DFT results

ωB97X-D3(BJ) predicts that the gas-phase ligand exchange IrCl3 + AlH(CH3)2 → IrHCl2 + Al(CH3)2Cl has a R_Ir–Cl (reacting bond in reactant 1) of 2.18 Å, a Mayer bond order in reactant 1 of the Ir–Cl bond involved in the reaction of 1.14, a Hirshfeld charge of Ir in the first reactant of 0.28 e, a d(Al–H) of the reacting bond in the second reactant of 1.59 Å, an Al-H Mayer BO (reacting bond, reactant 2) of 0.94 and an Al Hirshfeld charge (reactant 2) of 0.55 e.